Calculated properties

We ran TM on W<sub>2</sub>Si [P-31m] and found that its D(E) averaged from about 0.2 eV below to about 0.2 eV above E<sub>F</sub> is 0.405 states/eV per atom.